DFT results

Compound, Symmetry, Case, Method, Result
Nb4C3N, P-6m2, "W_Nb defect (next to 6 C), 25% W", SCAN, density of states N(E) averaged over approximately EF ± 0.4 eV 0.511 states/eV per atom
CdBi2O6, Pmn2_1, -, MACE-MPA-0+D3(BJ) (machine-learned potential), ΘD (elastic) 330.2 K